Calculated properties

RPBE ΔSCF on r²SCAN+rVV10 geometries predicts that a surface Cu atom (bonded to 9 Cu, and to Cl and Mo of the adsorbate; 0.1 Å above the adsorbate-free surface's top heavy atom) beside intact adsorbed MoO2Cl2 on clean Cu(111) (at a coverage of 1.14/nm²) (remark: its lab check passed, but had no case like this; partly dissociated, with a bond stretched by over 18%; at best metastable, as a reacted form is lower) has a Cu 2p3/2 binding energy (referenced to the Fermi level, calibrated to one measured line) of 932.59 eV and a Cu 2p3/2 core-level shift with respect to the substrate line of -0.22 eV.